First-principles data

- SnNbSe<sub>4</sub> in C2/m: r2SCAN+D3(BJ) ΔE<sub>f</sub> -0.64 eV atom⁻¹
- chalcopyrite CuGaS2 in I-42d: DFT-HSE06 ΔE<sub>f</sub> -0.72 eV atom⁻¹
- ZrTaBSn in P3m1: OFR2 DOS near E<sub>F</sub> (about ±0.4 eV) 0.407 states/eV per atom
- Ni<sub>2</sub>WSi<sub>3</sub> in Pmc2<sub>1</sub>: SCAN+rVV10 calculated energy gap 0.00 eV
- PuGe<sub>2</sub> in C2/c, +2.25% strain along [001], no Poisson relaxation: MACE-MPA-0 (machine-learned potential) strain-induced change in total energy 3.485 meV/atom, applied uniaxial stress (σ > 0 for tension) 2.073 GPa
- Zn3Se2Te in I-4m2, +2% uniaxial strain along [100]: DFT-PBEsol strong optical absorption onset E<sub>onset</sub> at 10 μm⁻¹ 2.456 eV, reflectance at 589 nm 28.36 %, optical constant n at 589 nm 3.257, k at 589 nm 0.252, optical constant n at 193 nm 1.810, k at 193 nm 2.283
- La<sub>2</sub>CCl<sub>2</sub> in P-3m1: r2SCAN+D3(BJ) compression modulus 35 GPa
- LiNi<sub>2</sub>Mn in Fm-3m, same cell size and shape as MnPd<sub>2</sub>Li: WC DOS near E<sub>F</sub> (about ±0.2 eV) 0.523 states/eV per atom, average v<sub>F</sub> 4.141 10⁵ m/s, spin polarization near E<sub>F</sub> -2.22 %, highest spin moment of any atom 3.451 Bohr magnetons
- Rh<sub>3</sub>Pu in Pm-3m, ε<sub>biax</sub> = +1.2% in the (111) plane: DFT-r2SCAN (remark: without LO-TO splitting) highest phonon wavenumber at q = 0 (without LO–TO splitting) 179 cm⁻¹
- ZrIn<sub>4</sub>Te<sub>4</sub> in P-1: PET-OMAD-S+D3(BJ) (machine-learned potential) wavenumber of the lowest-lying optical phonon at the Brillouin zone centre (negative if imaginary) 17.81 cm⁻¹
- NbYSe<sub>4</sub> in I4<sub>1</sub>/a, 4 GPa: HSE12s calculated energy gap 1.02 eV
- CrKTeO<sub>6</sub> in P312, 5 GPa: DFT-r2SCAN hole effective mass (harmonic mean over directions) 2.269 m_0, highest spin moment of any atom 1.159 Bohr magnetons
- ordered W<sub>0.6</sub>Mo<sub>0.4</sub> in Fmmm, uniaxially strained by -0.75% along [001]: DFT-r2SCAN unit cell dimension a 3.170 angstrom, unit-cell parameter b 4.503 angstrom, cell length c 22.17 angstrom, ρ<sub>calc</sub> 15.61 g/cm^3, average nearest-neighbor distance 2.724 angstrom, shortest W–X distance (X in the first shell) 2.722 angstrom
- C<sub>6</sub>H<sub>6</sub>S<sub>6</sub> in P2<sub>1</sub>/c, 6 GPa: DFT-r2SCAN average electron effective mass 1.37 m_0
- TaZrTiSe<sub>6</sub> in P3m1: r2SCAN+rVV10 calculated energy gap 0.00 eV
- Bi<sub>2</sub>Ba<sub>4</sub>S in I4/mmm: rSCAN (remark: doubtful: it includes the strain energy of another functional's geometry) ΔE<sub>f</sub> -1.41 eV atom⁻¹
- WTi<sub>2</sub>ZrC<sub>4</sub> in C2/m: HISS atomic volume 10.6 Å^3/atom
- Al<sub>3</sub>FeSc<sub>4</sub> in P4/mmm, ε<sub>biax</sub> = +0.8% in the (001) plane: PET-OMat-S (machine-learned potential) strain-induced change in total energy 0.696 meV/atom, average of the two in-plane principal stresses (tension taken as positive) 0.730 GPa
- 6H-SiC in P6<sub>3</sub>mc: DFT-HSE06 unit cell dimension a 3.074 angstrom, cell length c 15.08 angstrom, ρ<sub>calc</sub> 3.238 g/cm^3, average nearest-neighbor distance 1.882 angstrom [lab value: a = 3.073, c = 15.07 Å (α, hexagonal), density 3.217 g/cm³ (6H, X-ray)]
- FeLa in Cmcm, same cell size and shape as LaPd: DFT-PBEsol DOS near E<sub>F</sub> (about ±0.2 eV) 1.410 states/eV per atom, average v<sub>F</sub> 2.102 10⁵ m/s, spin polarization near E<sub>F</sub> -46.14 %, highest spin moment of any atom 1.859 Bohr magnetons
- PtTe2 in Pnma: DFT (LDA) (remark: doubtful: it includes the strain energy of another functional's geometry) ΔE<sub>f</sub> -0.36 eV atom⁻¹ [lab value: PtTe2 (P-3m1): formation enthalpy -14 kcal/mol (298 K)]
- SiN2O7 in P63/m: MACE-MPA-0 (machine-learned potential) atomic volume 10.2 Å^3/atom
- C<sub>23</sub>H<sub>11</sub>F<sub>5</sub>Se<sub>2</sub>S<sub>2</sub> in P-1: HSE06+D3(BJ) calculated lowest direct bandgap 2.333 eV, G<sub>H</sub> 3.80 GPa, isotropic Young's modulus in the Voigt–Reuss–Hill (VRH) scheme 10.03 GPa, Poisson's ratio (Hill) 0.320
- Ni<sub>3</sub>Pt<sub>4</sub>RuSi<sub>4</sub> in Pm: SevenNet-0 (machine-learned potential) (remark: without LO-TO splitting) highest phonon wavenumber at q = 0 (without LO–TO splitting) 392 cm⁻¹